| Formula | Space group | System | Functional | Remark | Result |
|---|---|---|---|---|---|
| Hf3Zr2CN4 | R3m | neutral Zr vacancy (site 1 of 2), 30-atom cell | optB88-vdW | - | mean density of states in a window of roughly ±0.4 eV centred on E_F 0.241 states/eV per atom |
| YHfNi | P4/nmm | neutral Ni vacancy, 24-atom cell | DFT-HSE06 | - | mean density of states in a window of roughly ±0.4 eV centred on E_F 0.718 states/eV per atom |
| Sr6Zn5Al | P2/m | - | SOGGA | - | mean density of states in a window of roughly ±0.4 eV centred on E_F 0.695 states/eV per atom |
| monoclinic Ga12S4SeTe5 | No. 10 | - | DFT-r2SCAN | - | mean density of states in a window of roughly ±0.4 eV centred on E_F 0.323 states/eV per atom |
| tetragonal GeSc4Si3Ti4 | No. 107 | - | WC | - | mean density of states in a window of roughly ±0.4 eV centred on E_F 0.922 states/eV per atom |
| VRuRhZn | F-43m | Ti substituting for V, 1 in 8 | DFT-r2SCAN | - | mean density of states in a window of roughly ±0.4 eV centred on E_F 0.208 states/eV per atom |
| TaNbCo3Cu | Amm2 | W substituting for Ta, 1 in 6 | rev-vdW-DF2 | - | mean density of states in a window of roughly ±0.4 eV centred on E_F 1.306 states/eV per atom |
| tetragonal FeNb2 | No. 139 | neutral vacant Nb site, cell size N_atoms = 27 | DFT-HSE06 | - | mean density of states in a window of roughly ±0.4 eV centred on E_F 0.622 states/eV per atom; spin polarization P close to the Fermi level -3.59 %; total spin moment m_s of the cell 10.05 Bohr magnetons; largest atomic spin magnetic moment 2.698 Bohr magnetons |
| Ba3Pd4Au4 | I-42m | neutral Ba vacancy, 33-atom cell | DFT-HSE06 | - | mean density of states in a window of roughly ±0.4 eV centred on E_F 0.265 states/eV per atom |
| cubic AlOSc3 | No. 221 | Zn incorporated on the Al sublattice, substituted fraction x = 1/8 | DFT-HSE06 | - | mean density of states in a window of roughly ±0.4 eV centred on E_F 0.527 states/eV per atom |
| 1T-Se2V | - | Nb incorporated on the vanadium sublattice, substituted fraction x = 1/9 | HSE06+D3(BJ) | - | mean density of states in a window of roughly ±0.4 eV centred on E_F 0.198 states/eV per atom; spin polarization P close to the Fermi level 57.05 %; total spin moment m_s of the cell 9.745 Bohr magnetons; largest atomic spin magnetic moment 1.610 Bohr magnetons |
| orthorhombic CaGa2Ge2Sr2 | No. 71 | neutral Ca antisite on the Sr site, cell size N_atoms = 35 | r²SCAN+D3(BJ)-ATM | - | mean density of states in a window of roughly ±0.4 eV centred on E_F 0.271 states/eV per atom |
| hexagonal STi | No. 187 | P incorporated on the S sublattice, substituted fraction x = 1/27 | DFT-r2SCAN | - | mean density of states in a window of roughly ±0.4 eV centred on E_F 0.330 states/eV per atom |
| hexagonal Ge3Ti5 | No. 193 | Li incorporated on the Ge sublattice, with 16.7% lithium | AM05 | - | mean density of states in a window of roughly ±0.4 eV centred on E_F 0.928 states/eV per atom |
| trigonal Se4TaZr | No. 164 | Bi incorporated on the Se sublattice (next to 3 Ta), substituted fraction x = 1/16 | rVV10 | - | mean density of states in a window of roughly ±0.4 eV centred on E_F 0.404 states/eV per atom |
| tetragonal InS4Sc8 | No. 87 | neutral vacant S site, cell size N_atoms = 26 | r²SCAN+rVV10 | - | mean density of states in a window of roughly ±0.4 eV centred on E_F 0.710 states/eV per atom |
| monoclinic Mg5Pd6Sn | No. 10 | Zn incorporated on the Pd sublattice (next to 7 Mg, 6 Pd and 1 Sn), substituted fraction x = 1/12 | DFT-HSE06 | - | mean density of states in a window of roughly ±0.4 eV centred on E_F 0.292 states/eV per atom |
| rhombohedral AuNi2Sn4 | No. 166 | Zn incorporated on the Au sublattice, substituted fraction x = 1/4 | SOGGA | - | mean density of states in a window of roughly ±0.4 eV centred on E_F 0.392 states/eV per atom |
| cubic Li3MnPt4Sn4 | No. 215 | - | r²SCAN+rVV10 | not the ground state | mean density of states in a window of roughly ±0.4 eV centred on E_F 0.467 states/eV per atom; spin polarization P close to the Fermi level -8.13 %; largest atomic spin magnetic moment 4.138 Bohr magnetons; mixing energy relative to LiPtSn and MnPtSn in the F-43m structure 1.756 meV atom⁻¹ |
| A15 Nb3Sn | No. 223 | Ag incorporated on the Sn sublattice, substituted fraction x = 1/8 | r²SCAN+SOC | - | mean density of states in a window of roughly ±0.4 eV centred on E_F 1.091 states/eV per atom |
| tetragonal GaIr4MgZn2 | No. 123 | Pb incorporated on the Ga sublattice, substituted fraction x = 1/4 | GAM | - | mean density of states in a window of roughly ±0.4 eV centred on E_F 0.536 states/eV per atom |
| monoclinic CuGa2InO4 | No. 12 | - | r²SCAN+SOC | - | mean density of states in a window of roughly ±0.4 eV centred on E_F 0.098 states/eV per atom |
| cubic BaFeO3 | No. 221 | - | WC | - | mean density of states in a window of roughly ±0.4 eV centred on E_F 0.243 states/eV per atom; spin polarization P close to the Fermi level -21.25 %; largest atomic spin magnetic moment 2.699 Bohr magnetons |
| tetragonal Cr4Mo2TaV | No. 115 | - | DFT-PBEsol | - | mean density of states in a window of roughly ±0.4 eV centred on E_F 0.625 states/eV per atom |